First-principles data

[r2SCAN] amorphous InGaZnO4, Zn atom (bonded to 4 O and 1 H; to 4 O without the defect; 1.77 Å from the defect) at interstitial H (charge -1; as H on metal; nearest metals Zn at 1.6 Å, Zn at 1.8 Å, In at 2.7 Å, In at 2.7 Å and Zn at 3.2 Å) (remark: not checked against measurements; a learned potential made the glass; usually not the lowest form at this charge; includes a lasting rearrangement of the glass; without the cell's charged background, about 0.2 eV higher per unit of positive charge; with the core hole its sign may differ): initial-state Zn 1s core-level shift (CLS) from the mean Zn binding energy in the defect-free film = -0.04 eV, Zn 1s BE shift (initial state only, same atom, defective minus pristine) = -0.07 eV